{"compound": "Ir(CH2CHCH2)(CO)3* dissociation into Ir(CO)3* and CH2CHCH2* on O-precovered Ir(111) (7.4 O/nm²)", "system": "supercell area of 1.61 nm²", "method": "harmonic transition-state theory on rev-vdW-DF2", "remark": "this method missed its lab check on clean surfaces' barriers; a ligand is bound by another atom than usual; an adsorbed state may be short-lived; the barrier may be far too high, as the path may not begin at the reactant's lowest pose; a lower path, on which other bonds change too, may exist; may be too fast, as any rise to the separated fragments isn't counted", "log10 of the forward rate constant in s⁻¹ (200 °C)": -4.4, "log10 of the forward rate constant in s⁻¹ (300 °C)": -1.5, "log10 of the forward rate constant in s⁻¹ (400 °C)": 0.6}
{"compound": "the reaction HCOOH* → COOH* + H* on Ru(10-15) precovered with 0.6 cymene per nm²", "system": "1.69 nm² cell, cymene: p-cymene", "method": "harmonic transition-state theory on optB88-vdW//rev-vdW-DF2", "remark": "the same calculation in rev-vdW-DF2 missed its lab check on clean surfaces' barriers; an adsorbed state may be short-lived; the search may have missed a lower arrangement of the layer", "log10 of the forward rate constant in s⁻¹ (200 °C)": 9.8, "log10 of the forward rate constant in s⁻¹ (300 °C)": 10.4, "log10 of the forward rate constant in s⁻¹ (400 °C)": 10.9}
{"compound": "the reaction TiCpCl3* → TiCpCl2* + Cl* on Al-terminated γ-TiAl(110) precovered with 3.7 CH3CH(CH2)CH3 per nm²", "system": "1.37 nm² cell", "method": "harmonic transition-state theory on rev-vdW-DF2", "remark": "this method missed its lab check on clean surfaces' barriers; the surface itself rearranges; the barrier may be too high, as the path starts above the reactants' lowest state; the layer rearranges into a higher form than its reference, and a lower one may exist; may include a further rebuilding of the surface; may be too fast, as any rise to the separated fragments isn't counted", "log10 of the forward rate constant in s⁻¹ (200 °C)": 4.9, "log10 of the forward rate constant in s⁻¹ (300 °C)": 6.3, "log10 of the forward rate constant in s⁻¹ (400 °C)": 7.3}
{"compound": "step in which surface-bound Al(CH3CH(CH2)CH3)3 and RuCl2(CO)3 react to leave Al(CH3CH(CH2)CH3)3Cl and RuCl(CO)3 bound to the (110) face of RuAl terminated by aluminum and ruthenium", "method": "harmonic transition-state theory on RPBE//rev-vdW-DF2", "remark": "close to its periodic image, so may depend on the cell's size; a much lower path may exist; only an estimate, as no saddle converged", "log10 of the forward rate constant in s⁻¹ (200 °C, per site at unit coverages)": -17.1, "log10 of the forward rate constant in s⁻¹ (300 °C, per site at unit coverages)": -11.7, "log10 of the forward rate constant in s⁻¹ (400 °C, per site at unit coverages)": -7.9, "log10 of the backward rate constant in s⁻¹ (300 °C, per site at unit coverages)": -11.1}
{"compound": "surface reaction CH3CH2I_ads → C2H5_ads + I_ads on Rh(111) with 9.9 × 10¹⁴ cm⁻² of preadsorbed F", "system": "supercell area of 1.01 nm²", "method": "harmonic transition-state theory on optB88-vdW//rev-vdW-DF2", "remark": "the same calculation in rev-vdW-DF2 missed its lab check on clean surfaces' barriers", "log10 of the forward rate constant in s⁻¹ (200 °C)": 9.3, "log10 of the forward rate constant in s⁻¹ (300 °C)": 10.0, "log10 of the forward rate constant in s⁻¹ (400 °C)": 10.4, "log10 of the backward rate constant in s⁻¹ (300 °C, per site at unit coverages)": 6.7}
{"compound": "MoOF4* → MoOF3* + F* on Mo(110) already carrying 3.6 × 10¹⁴ C2H5/cm²", "system": "supercell area of 1.12 nm²", "method": "harmonic transition-state theory on optB88-vdW//rev-vdW-DF2", "remark": "the same calculation in rev-vdW-DF2 missed its lab check on clean surfaces' barriers; the layer rearranges into a higher form than its reference, and a lower one may exist; it may split as it lands; the barrier may be too high, as the path starts above the reactants' lowest state; may be too fast, as any rise to the separated fragments isn't counted", "log10 of the forward rate constant in s⁻¹ (200 °C)": 7.8, "log10 of the forward rate constant in s⁻¹ (300 °C)": 8.8, "log10 of the forward rate constant in s⁻¹ (400 °C)": 9.5}
{"compound": "reaction Ti(N(CH3)2)3(Cp)* → Ti(cyclo[CCHCHCHCH])(N(CH3)2)3* + H* on Si/Ti-terminated C54-TiSi2(131) (axes a < b < c)", "method": "harmonic transition-state theory on rev-vdW-DF2", "remark": "this method missed its lab check on barriers; an adsorbate's ring lies on the surface, and has nearly left its metal; the barrier may be too low, as DFT didn't follow the whole path", "log10 of the forward rate constant in s⁻¹ (200 °C)": 11.7, "log10 of the forward rate constant in s⁻¹ (300 °C)": 11.8, "log10 of the forward rate constant in s⁻¹ (400 °C)": 11.9, "log10 of the backward rate constant in s⁻¹ (300 °C, per site at unit coverages)": 6.9}
{"compound": "cleavage of CH3N* into CH2N* + H* on a D0₂₃ ZrAl3(110) slab terminated by Al", "method": "harmonic transition-state theory on rev-vdW-DF2", "remark": "this method missed its lab check on barriers", "log10 of the forward rate constant in s⁻¹ (200 °C)": 3.2, "log10 of the forward rate constant in s⁻¹ (300 °C)": 4.9, "log10 of the forward rate constant in s⁻¹ (400 °C)": 6.1, "log10 of the backward rate constant in s⁻¹ (300 °C, per site at unit coverages)": 5.9}